First-principles data

| compound | system | theory | remark | result |
|---|---|---|---|---|
| the 180° domain wall on (100) in polar orthorhombic (Pca21) HfO2 | with the tetragonal pattern kept and the polar layers in register, at -3% biaxial strain across the polar axis | r2SCAN+rVV10 | not checked against measurements | wall energy 349.5 mJ/m²; DW motion barrier for a uniform one-step displacement of the whole wall, O confined to its cation tetrahedron 70.9 mJ/m²; critical field for rigid domain-wall motion at 0 K with oxygen remaining in its cation tetrahedron 7.9 MV/cm; difference in polarization between the two sides of the wall, O staying in its cation tetrahedron 126.9 μC cm⁻²; expansion across the domain wall 0 pm |
| 180° ferroelectric domain wall parallel to (010) in the polar orthorhombic (Pca2_1) phase of ZrO₂ | Pbca-type wall configuration (polar layers in register, tetragonal pattern reversed) at a biaxial strain of +1% across the polar axis | DFT-r2SCAN | not checked against measurements | wall energy 13.7 mJ/m²; wall-migration energy barrier for a single step of the entire wall, with O moving across the cation plane 204.4 mJ/m²; change in polarization across the wall, with oxygen crossing the cation plane 139.8 μC cm⁻² |
| the 180° domain wall on (010) in polar orthorhombic (Pca21) Hf0.5Zr0.5O2 | with the tetragonal pattern kept and the polar layers in register, cations ordered in planes that alternate along c, at +2% biaxial strain across the polar axis | DFT-r2SCAN | not checked against measurements | wall energy 224.9 mJ/m²; DW motion barrier for a uniform one-step displacement of the whole wall, O confined to its cation tetrahedron 80.4 mJ/m²; difference in polarization between the two sides of the wall, O staying in its cation tetrahedron 86.3 μC cm⁻² |